First-principles data

| Compound | Space group | System | Theory | Remark | Electron affinity (EA) [eV] |
|---|---|---|---|---|---|
| SrGaTaO$_{5}$ | C2/c | (010) face, 9.2 Å thick film | N12-SX | - | 3.58 |
| ZrSe2Cl2 | - | sheet | WC | - | 4.35 |
| AgBi2O3F | P21/m | (010) surface, 3.5 Å film | DFT-PBEsol | - | 2.59 |
| CdSiN2 | Pna21 | (010) surface, 10.0 Å film | HISS | - | 3.32 |
| Sn2PtS5Se | Cm | sheet, 2 layers | r²SCAN+D3(BJ) | doubtful | 4.76 |
| AgAsO$_{3}$ | C2/m | (110) face, 16.3 Å thick film | HISS | - | 4.67 |
| K2AgAuTe2 | P-6m2 | (11-20) surface, 4.7 Å film | WC | - | 1.76 |
| CoI$_{3}$ | R$\bar{3}$ | freestanding sheet, 2 monolayers | DFT (LDA) | - | 4.89 |
| cesium borohydride | F$\bar{4}$3m | (001) face, 3.6 Å thick film | DFT (LDA) | - | 1.27 |
| Sn$_{4}$GeS$_{5}$Se$_{5}$ | Cm | freestanding sheet, 2 monolayers | PBEsol+D3(BJ) | doubtful | 5.65 |
| LiAuH2 | R-3m | (11-20) surface, 7.8 Å film | DFT-HSE06 | - | 3.43 |
| Fe$_{2}$HfF$_{8}$ | I$\bar{4}$2m | (110) face, 3.5 Å thick film | DFT-r2SCAN | doubtful: the run may have ended in a false, metastable or unconverged electronic or spin state | 5.79 |
| Ag$_{2}$GeTe$_{3}$ | Cc | (010) face, 6.7 Å thick film | mBEEF | - | 5.12 |
| ThCuPO | P4/nmm | (100) face, 7.7 Å thick film | BEEF-vdW | - | 3.38 |
| Ga$_{4}$GeSb$_{2}$Te | I$\bar{4}$2m | (100) face, 15.1 Å thick film | HISS | - | 3.80 |
| Pt$_{4}$S$_{3}$Se$_{3}$Te$_{2}$ | Cm | freestanding sheet, 1L | r²SCAN+D3(BJ) | doubtful | 5.16 |